According to r²SCAN, Tl3MnCr2S6 (space group C2/m) has a magnetisation of 0.47 T and a spin polarisation at Fermi level of 96 %.
According to r2SCAN+U+rVV10, RbCoFe2Br8 (space group No. 1) has a magnetisation of 0.19 T.
At the r2SCAN+rVV10 level, Rb2ZnU2S6 (space group C2/m) shows a magnetisation of 0.15 T and a spin polarisation at Fermi level of 100 %.
According to r2SCAN+U, Rb2PbNpBr8 (space group P2/m) has a magnetisation of 0.070 T.
According to r²SCAN, MgTa3Fe8 (space group No. 156) has a magnetisation of 1.11 T and a spin polarisation at Fermi level of 19 %.
According to r²SCAN, Y2CuSn (space group No. 11) has a magnetisation of 0.10 T and a spin polarisation at Fermi level of 46 %.
According to r²SCAN, ZrCo4Si2 (space group No. 136) has a magnetisation of 0.77 T and a spin polarisation at Fermi level of -23 %.
At the r²SCAN level, VCr4Al (space group No. 123) shows a magnetisation of 0.40 T and a spin polarisation at Fermi level of 32 %.
At the r²SCAN level, La2MgAl (space group Imm2) shows a magnetisation of 0.023 T and a spin polarisation at Fermi level of -19 %.
At the r2SCAN+rVV10 level, USnS3 (space group Pnma) shows a magnetisation of 0.17 T and a spin polarisation at Fermi level of 100 %.
According to r²SCAN, EuCu2 (space group No. 74) has a magnetisation of 1.45 T and a spin polarisation at Fermi level of 43 %.
According to r²SCAN, Sc2CoNi (space group P4/mmm) has a magnetisation of 0.14 T and a spin polarisation at Fermi level of 42 %.